Calculated properties

1. Co5Pd (space group R32, No. 155), -1% axial strain in the [1-100] direction: SevenNet-0 (machine-learned potential) strain-induced change in total energy 0.429 meV/atom, uniaxial stress (+ tensile, − compressive) -1.193 GPa
2. GaAlN2 (space group P3m1, No. 156), -0.5% axial strain in the [1-100] direction: MACE-MPA-0 (machine-learned potential) strain-induced change in total energy 0.239 meV/atom, uniaxial stress (+ tensile, − compressive) -1.375 GPa
3. In2Ga2Al3P7 (space group I-4m2), -3% uniaxial strain along [001]: SevenNet-l3i5 (machine-learned potential) strain-induced change in total energy 4.400 meV/atom, uniaxial stress (+ tensile, − compressive) -2.026 GPa
4. GeSi5 (space group I-4m2), -1.5% biaxial strain in the (001) plane: Tersoff (force field) strain-induced change in total energy 4.194 meV/atom, average in-plane stress (σxx + σyy)/2 (tensile > 0) -2.210 GPa
5. TiSiO4 (space group P2), +2.25% uniaxial strain along [010]: PBEsol strain-induced change in total energy 0.860 meV/atom, uniaxial stress (+ tensile, − compressive) 0.929 GPa
6. Sr2Ti2Sb2OF2 (space group I4/mmm, No. 139), biaxially strained by +1.5% in the (001) plane, cell otherwise fixed: PET-OMat-S (machine-learned potential) strain-induced change in total energy 5.358 meV/atom, average in-plane stress (σxx + σyy)/2 (tensile > 0) 2.709 GPa
7. LaPrCl6 (space group P-6, No. 174), (0001) plane strained biaxially by +1.6%: PET-OMat-S (machine-learned potential) strain-induced change in total energy 1.753 meV/atom, average in-plane stress (σxx + σyy)/2 (tensile > 0) 0.558 GPa
8. C14 ScFe2, biaxially strained by -3% in the (10-10) plane, cell otherwise fixed: PET-OMat-S (machine-learned potential) strain-induced change in total energy 17.68 meV/atom, average in-plane stress (σxx + σyy)/2 (tensile > 0) -7.407 GPa
9. MgPb2S2Se (space group Immm), -3.6% biaxial strain in the (001) plane: PBE strain-induced change in total energy 21.99 meV/atom, average in-plane stress (σxx + σyy)/2 (tensile > 0) -4.056 GPa
10. Co3Cu3Cd2N2 (space group P-4m2, No. 115), biaxially strained by +2.4% in the (001) plane, cell otherwise fixed: r2SCAN (remark: doubtful) strain-induced change in total energy 15.50 meV/atom, average in-plane stress (σxx + σyy)/2 (tensile > 0) 8.409 GPa
11. W2Mo2SeTe7 (space group P3m1, No. 156), (0001) plane strained biaxially by +2%: rev-vdW-DF2 (remark: doubtful) strain-induced change in total energy 9.081 meV/atom
12. CdPSe3 (space group R-3, No. 148), (0001) plane strained biaxially by -2%: PET-OMAD-S+D3(BJ) (machine-learned potential) strain-induced change in total energy 5.816 meV/atom, average in-plane stress (σxx + σyy)/2 (tensile > 0) -2.135 GPa
13. SnSi3O8 (space group P2/m, No. 10), biaxially strained by +1.6% in the (001) plane, cell otherwise fixed: rigid-ion Morse (force field) strain-induced change in total energy 9.046 meV/atom, average in-plane stress (σxx + σyy)/2 (tensile > 0) 9.474 GPa
14. hcp Tc (space group P63/mmc), +2.4% uniaxial strain along [1-100]: PBE (remark: doubtful) strain-induced change in total energy 9.215 meV/atom
15. SnGeO4 (space group I41md), +3% biaxial strain in the (001) plane: revPBE+D3 strain-induced change in total energy 14.96 meV/atom, average in-plane stress (σxx + σyy)/2 (tensile > 0) 6.522 GPa
16. zinc blende germanium carbide, uniaxially strained by +3.6% along [111], zero transverse strain: HSE06+D3(BJ)-ATM (remark: doubtful: it includes the strain energy of another functional's geometry) strain-induced change in total energy 44.95 meV/atom